Calculated properties

Task: estimate the vdW-DF-C09 result for a (100)-oriented Co$_3$Al$_2$B$_2$ surface (space group Cmmm, no. 65) (film thickness 7.3 Å).
Answer: near-Fermi-level density of states (DOS, window half-width ≈ 0.2 eV) 0.724 states/eV per atom, spin polarization around the Fermi energy -17.01 % and maximum spin magnetic moment on a single atom 1.102 μ_B